Simulation summary

Formula & Symmetry & Case & Method & Remark & Result \\
\hline
Al3 Ir1 & P6$_3$/mmc & freestanding 0.45-nm-diameter nanowire oriented along the [0001] direction, 8 atoms per repeat, as Al6Ir2 & PBEsol on rescaled r2SCAN geometries & partly reconstructed from the ideal cut; run without spin, though it may be magnetic & Fermi-level DOS per atom 0.916 states/(eV atom) \\
copper (Cu) & Fm-3m & tantalum atoms randomly occupying copper lattice sites, 5.8 per 100 lattice sites & r2SCAN on PBEsol geometries & - & Fermi-level DOS per atom 0.37 states/(eV atom) \\
PtAl2 & Fm-3m & free-standing 0.21 nm thick (110) film, 1 atomic layer & PBEsol on rescaled r2SCAN geometries & - & Fermi-level DOS per atom 0.597 states/(eV atom) \\
titanium (Ti) & P6$_3$/mmc & free-standing (10-10) slab, 0.76 nm thick,, 6 atomic layers, both faces Ti-terminated and cut 0.85 Å above the next layer & DFT (r2SCAN) & a lower magnetic state may have been missed; the relaxation wasn't fully converged; magnetic here, unlike the bulk, perhaps spuriously; functionals differ widely on its moments & Fermi-level DOS per atom 0.980 states/(eV atom) \\
CuAl2 & I4/mcm & randomly placed In atoms on Al sites, 24.8 per 100 lattice sites, or 37% of the Al sites & LDA on PBEsol geometries & - & Fermi-level DOS per atom 0.31 states/(eV atom) \\
ditungsten nitride (W$_2$N) & I4$_1$/amd & free-standing (101) slab, 0.38 nm thick,, 6 atomic layers, both faces W-terminated and cut 0.94 Å above the next N/W layer & PBEsol + non-self-consistent spin-orbit coupling on rescaled r2SCAN geometries & - & Fermi-level DOS per atom 0.954 states/(eV atom) \\
molybdenum (Mo) & Im-3m & iridium atoms randomly occupying molybdenum lattice sites, 12.0 per 100 lattice sites & DFT (PBEsol) & - & Fermi-level DOS per atom 0.78 states/(eV atom) \\
WC & P-6m2 & free-standing 1.28 nm thick (0001) film, 9 atomic layers, both faces W-terminated, with 6.8 O atoms/nm² adsorbed in an ordered layer on the top face & PBEsol + non-self-consistent spin-orbit coupling on rescaled r2SCAN geometries & - & density of states at the Fermi energy per conductor atom 0.185 states/(eV atom) \\
Ta & Im-3m & randomly placed Sn atoms on Ta sites, 12.0 per 100 lattice sites & r2SCAN on PBEsol geometries & - & Fermi-level DOS per atom 0.90 states/(eV atom) \\
Al3 Cu2 & P-3m1 & free-standing (0001) slab, 2.99 nm thick,, 30 atomic layers, both faces Al-terminated and cut 0.95 Å above the next Cu layer & PBEsol on rescaled r2SCAN geometries & run without spin, though it may be magnetic & Fermi-level DOS per atom 0.359 states/(eV atom) \\
Ni3Al & Pm-3m & randomly placed interstitial O atoms, 2.9 per 100 lattice sites, begun with parallel moments & DFT (PBEsol) & any ferromagnetism of this host is weak, and may not be real & Fermi-level DOS per atom 0.96 states/(eV atom) \\
tungsten (W) & Im-3m & gallium atoms randomly occupying tungsten lattice sites, 12.0 per 100 lattice sites & DFT (PBEsol) & - & Fermi-level DOS per atom 0.47 states/(eV atom) \\
RuAl & Pm-3m & randomly placed Pd atoms on Ru sites, 11.8 per 100 lattice sites, or 24% of the Ru sites & r2SCAN on PBEsol geometries & - & Fermi-level DOS per atom 0.46 states/(eV atom) \\
Al3 Pd2 & P-3m1 & free-standing (0001) slab, 3.1 nm thick,, 30 atomic layers, both faces Al-terminated and cut 1.02 Å above the next Pd layer & DFT (r2SCAN) & - & Fermi-level DOS per atom 0.228 states/(eV atom) \\
tantalum nitride (TaN) & Fm-3m & freestanding 0.99-nm-diameter nanowire oriented along the [100] direction, 32 atoms per repeat, as Ta16N16 & DFT (r2SCAN) & magnetic here, unlike the bulk, perhaps spuriously; functionals differ widely on its moments & Fermi-level DOS per atom 0.343 states/(eV atom) \\
platinum (Pt) & Fm-3m & free-standing (111) slab, 1.13 nm thick,, 5 atomic layers, with 7.5 F atoms/nm² adsorbed in an ordered layer on the top face & RPBE on rescaled PBEsol geometries & - & density of states at the Fermi energy per conductor atom 2.36 states/(eV atom) \\